First-principles data

1. α-NbO2 in I41/a, interstitial Fe: DFT (r2SCAN) (remark: this charge state isn't settled) shortest Fe–O separation, defect charge +6 1.85 Å, shortest Fe–O separation, defect charge +3 1.98 Å, shortest Fe–O separation, defect charge +1 1.98 Å